Calculated properties

r²SCAN+rVV10 predicts that a short-circuited Pt(001)/PbTiO3(001)/Pt(001) capacitor with a tetragonal P4mm film (16 cation planes thick, ending in TiO2 below and PbO above, fcc Pt strained to fit the film, abrupt single-domain model, polarized toward the top interface, at the interface that the polarization points toward) (remark: not checked against measurements) has an areal density of Pb(film)–Pt(electrode) contacts of 6.6 per nm², a shortest distance from a film lead atom to an electrode platinum atom of 2.66 Å and an average length of interfacial contacts between Pb atoms of the film and Pt atoms of the electrode of 2.66 Å.